CaLi4P2 [R-3m]; r2SCAN; hole effective mass (harmonic mean over directions) 0.448 m₀; median optical transition energy E_med 4.585 eV
Pb2Hf2ZrO8 [C2/m], at 15 GPa; WC; hole effective mass (harmonic mean over directions) 0.734 m₀
BiNa5O5 [C2/m]; r2SCAN (remark: doubtful); hole effective mass (harmonic mean over directions) 3.903 m₀
Ag2SSe3SiZn [Cm]; HSE06 (remark: doubtful); hole effective mass (harmonic mean over directions) 0.728 m₀